Computed values

TaCo₃ (Pm-3m, No. 221), in the TaRu₃ lattice by DFT (LDA) → magnetic moment per atom 0.41 Bohr magnetons per atom
Fe₂Ni₂O (Cmmm, No. 65), uniaxial [001] strain of -1.5% by DFT (PBEsol) → magnetic moment per atom 1.48 Bohr magnetons per atom